First-principles data

HSE gives Ag2GeTe3 (Cmc2_1) (under biaxial strain of -4.5% in the (100) plane, other dimensions fixed) a theoretical electronic band gap of 0.93 eV. Measurements on unstrained Ag2GeTe3 (phase not stated) find a band gap of 0.25 eV (thermal gap, transport).
rev-vdW-DF2 gives Te3As4 (R-3m) (-1.2% (0001) biaxial strain) a mean atomic volume of 25.7 Å³ per atom.